First-principles data

Crystal, Case, Method, Remark, Quadrupole coupling C_Q of ¹⁷O [MHz]
a-InGaZnO4 obtained at a quenching rate of 270 K ps⁻¹, "O atom (bonded to 1 Ga and 2 Zn at 1.82 to 1.93 Å), defect-free, melt-quenched sample 1", LAK on r²SCAN geometries, such values missed their lab check; a learned potential made the glass, 3.72